{"compound": "Cd3Sn2Se4Te", "space_group": "R3m", "method": "PET-OMAD-S (machine-learned potential)", "remark": "without LO-TO splitting", "maximum zone-center phonon frequency (no LO-TO splitting) [cm-1]": 152}
{"compound": "GaAlS3", "space_group": "R32", "method": "r2SCAN", "remark": "without LO-TO splitting", "maximum zone-center phonon frequency (no LO-TO splitting) [cm-1]": 397}